Computed values

* hydrogen-terminated Si(110) surface, reaction SiCl2(g) + H* → SiHCl2* (insertion in a surface bond) at a surface Si atom, surface supercell of 1.25 nm²: r2SCAN+rVV10 R(Si-Si) in the transition-state geometry, new bond 2.35 Å, transition-state interatomic distance of the Si–H bond made in the reaction 1.67 Å, TS bond length of the Si–H bond that is cleaved 1.86 Å, lower bound on the size of the imaginary frequency along the reaction coordinate at the TS 380 cm⁻¹
* two-step Ru-on-Ru(0001) thermal ALD (step 1: Ru(C<sub>6</sub>H<sub>6</sub>)(η⁴-C(CH2)3), step 2: N<sub>2</sub>O), doses: 10 Pa for 2 s then 100 Pa for 10 s, with 5 s purges, tmm: trimethylenemethane: a mean-field microkinetic model on optB88-vdW//rev-vdW-DF2 (worse than guessing on published processes) (remark: this model missed its lab check; the model has no sink for the precursor's carbon, so any that stays limits growth; no sign that the precursor is stable) high-temperature end of the ALD window for a scan from 50 to 400 °C 400 °C
* gaseous Ti(NHMe)(OMe)3, name: trimethoxo(methylamido)titanium: B2GP-PLYP-D3(BJ)//ωB97X-D3(BJ) (remark: not checked against measurements) vertical IE 8.38 eV, AIE 7.37 eV, EA (adiabatic) 0.12 eV, first VDE of the corresponding monoanion 0.82 eV
* an O vacancy in a stack of monoclinic HfO2(010) between Mo(110) electrodes, 1.6 Å from the electrode's outer plane at interface 1, at a site bonded to 2 Hf + 2 Mo, 9.4×10¹³ per cm²: PBEsol (remark: one site in one model; not checked against measurements) ΔE<sub>f</sub> at the gate-electrode Fermi level, O<sub>2</sub> molecules as reference 4.61 eV, O scavenging energy with the electrode interior taking up this site's O interstitially (negative = energy gain) 3.74 eV, segregation energy of this site's O to the nearer interface (negative = segregation favored) 0.13 eV
* reaction Al(CH3)3* → Al(CH3)2* + CH3* on Al/Ni-terminated NiAl(110) precovered with 1.8 (Cp) per nm², A = 1.64 nm²: optB88-vdW//rev-vdW-DF2 (remark: the same calculation in rev-vdW-DF2 missed its lab check on clean surfaces' barriers; the clean surface's cell may differ in width) transition-state destabilization relative to the clean surface, both energies referenced to the gas (positive = less stable) 0.07 eV
* the reaction CH3CH* → CH3C* + H* on Mo(321): harmonic transition-state theory on optB88-vdW//rev-vdW-DF2 (remark: the same calculation in rev-vdW-DF2 missed its lab check on barriers) log10(k<sub>f</sub>/s⁻¹) at 200 °C 10.2, log10(k<sub>f</sub>/s⁻¹) at 300 °C 10.6, log10(k<sub>f</sub>/s⁻¹) at 400 °C 11.0, log10 of the reverse reaction rate per site in s⁻¹ at unit coverages and 300 °C 3.1
* Ga<sub>2</sub>O<sub>3</sub> in the amorphous state, O atom (bonded to 3 Ga; 2.95 Å from the defect) at an O vacancy holding two H (charge 0; as two H on metals; the missing O was bonded to 3 Ga; nearest metals Ga at 1.7 Å, Ga at 1.9 Å, Ga at 2.1 Å, Ga at 2.9 Å and Ga at 3.2 Å): r2SCAN (remark: such values missed their lab check; a learned potential made the glass) ¹⁷O quadrupolar coupling constant C_Q 5.01 MHz, asymmetry parameter η of the electric field gradient tensor 0.54
* a free-standing (001) film of 6 cation layers cut from tetragonal (P42/nmc) ZrO2, indexed on a 3.6 × 3.6 × 5.2 Å cell, with 4 H2O taken up on each face per 26 Å² cell: r2SCAN+rVV10 (remark: not checked against measurements; it may have no barrier to the lower form; only metastable) average bond length in cation layer 1 from the surface (averaged over both surfaces) 2.163 Å, average bond length in cation layer 2 from the surface (averaged over both surfaces) 2.158 Å, average bond length in cation layer 3 from the surface (averaged over both surfaces) 2.159 Å
* amorphous InGaZnO4 of low density (4.75 g/cm³), O atom (neighbours Ga at 1.81 Å (which has 4 O), In at 2.12 Å (6 O), In at 2.15 Å (6 O); 1.58 Å from the defect) at an O vacancy (charge +2; the missing O was bonded to 3 In and 1 Ga; nearest metals In at 2.0 Å, Ga at 2.2 Å, In at 2.4 Å, In at 2.8 Å and Zn at 3.5 Å): HSE06 ΔSCF on r2SCAN geometries (remark: not checked against measurements; a learned potential made the glass; without the cell's charged background, about 0.2 eV higher per unit of positive charge) O 1s binding energy relative to the average for oxygen in the defect-free film -0.28 eV
* monoclinic hafnium dioxide (space group P2<sub>1</sub>/c), Mn interstitial: r2SCAN (remark: a lower state may be missing) unpaired electron count at charge +4 3, unpaired electron count at charge +3 4, unpaired electron count at charge +2 3, unpaired electron count at charge 0 3, unpaired electron count at charge -1 2, unpaired electron count at charge -2 1
* the gas-phase dissociative ionization e⁻ + MnOF2 → MnF2⁺ + O + 2 e⁻: PBE0-D3(BJ)//ωB97X-D3(BJ) (remark: not checked against measurements) thermodynamic threshold energy at 0 K 13.61 eV
* rock salt AlN with Li on 4.17% of the cation sites and Ti on 8.33% of the cation sites, stress-free, one quasi-random Al42Ti4Li2N48 cell: r2SCAN+rVV10 (remark: this method missed its lab check) energy above the wurtzite phase 209.7 meV per formula unit